Calculated properties

ScBAlN₃ [No. 156] | PET-MAD-S 1.6 (machine-learned potential) | formation enthalpy -0.72 eV/atom